Simulation summary

crystal & space group & case & method & remark & result \\
\hline
cubic Ba$_2$SnTiO$_6$ & Fm-3m & under 3 GPa & MACE-MPA-0 (machine-learned potential) & - & bulk modulus 161 GPa \\
tetragonal MnFe & P4/mmm & -4.5% biaxial strain in (100), no Poisson relaxation & PBEsol & doubtful; without LO-TO splitting & highest phonon wavenumber at q = 0 (without LO–TO splitting) 263 cm⁻¹ \\
NaLaHf2O6 & I-42m & - & r²SCAN & doubtful & electron effective mass 1.25 m₀ \\
tetragonal CaFCl & P4/nmm & biaxially strained by +1.5% in the (001) plane & r2SCAN+D3(BJ) & - & electron effective mass 0.64 m₀ \\